Simulation summary

With PBEsol, we obtain for the orthorhombic SnHfO4 (010) surface (#65) (6.8 Å thick layer) a calculated smallest valence-to-conduction band gap at the same k-point of 2.715 eV.

With PET-OMAD-S (machine-learned potential), we obtain for a nanosheet of In6Te5S a ΔEf of -0.30 eV/atom.

With r²SCAN, we obtain for a neutral S vacancy (V_S) in spinel Sc2MgS4 (cell size N_atoms = 28) an average displacement of first-nearest-neighbor atoms away from the defect site of -0.105 Å and a maximum displacement of a host atom from its unrelaxed position of 0.475 Å.

Calculations on trigonal Zn6Sr3Sb5As (#157) with PBEsol yield a density of states within about 0.4 eV of the Fermi energy of 0.062 states/eV per atom and an enthalpy of mixing ΔH_mix from the P-3m1 end members SrZn2Sb2 and SrZn2As2 of 6.271 meV atom⁻¹.

With PBEsol, we obtain for Rh3Si2 (P-3m1) a ΔEf of -0.86 eV/atom.

With HSEsol, we obtain for the rhombohedral Al4P2AsSb (11-20) surface (#160) (6.0 Å thick layer) (remark: doubtful: the step to a band edge, which was taken from another method's bands, may not hold here) a calculated smallest valence-to-conduction band gap at the same k-point of 0.557 eV.

Calculations on the (11-20) surface of In2GaAsSb2 (P3m1) (9.0 Å film) with LDA (remark: doubtful: it includes the strain energy of another functional's geometry) yield an E_surf of 0.56 J m-2.

With r²SCAN, we obtain for rhombohedral NbTa4C5 (#166) a density of states within about 0.4 eV of the Fermi energy of 0.302 states/eV per atom.